First-principles data

bare NiAl(110), surface Ni atom (bonded to 6 Al and 4 Ni, and to Cl of the adsorbate; 0.2 Å below the adsorbate-free surface's top heavy atom; one of 2 alike) beside reacted Cl2 (split into 2 × Cl (on Al and Ni)), coverage 1.08 per nm²
functional: r²SCAN+rVV10
remark: other products may be lower
length of the shortest nickel–aluminum bond: 2.36 Å
longest Ni-Al bond distance: 2.61 Å
lower end of the Ni–Ni bond-length range: 2.72 Å
largest bonded Ni–Ni distance: 3.03 Å
Ni–Cl bond length to the adsorbate: 2.36 Å